DFT results

Within DFT (r2SCAN), ZrPdCuTl [F-43m] is found to have a computed band gap of 0.00 eV.
Sn5TeSe4 [C2/m] (at 3 GPa) was studied in DFT (PBEsol), where its computed band gap equals 0.00 eV. When SnSe0.8Te0.2 (alloy, Pnma) at ambient pressure is measured, the optical gap is 0.6 eV (298 K, Te content approximately 20%, near solubility limit).
ScTi2Cr3 [P4/mmm] (+1.2% equibiaxial strain in (001)) was studied in DFT (PBEsol) (remark: doubtful), where its computed band gap equals 0.00 eV.
NaReF6 [Fm-3m] was studied in DFT (r2SCAN), where its computed band gap equals 0.00 eV.
Within hybrid DFT (HSE06), IrGa [R-3m] is found to have a computed band gap of 0.00 eV.
Within DFT (r2SCAN), PbSnSe2 [P4/mmm] is found to have a computed band gap of 0.00 eV.
Within HSE06+D3(BJ), Zr3TiS8 [R-3m] (at 1 GPa) is found to have a computed band gap of 1.11 eV.
LiCuAg3Zn4 [Imm2] ((010) in-plane biaxial strain of +1.5%, no out-of-plane cell relaxation) was studied in HISS, where its computed band gap equals 0.00 eV.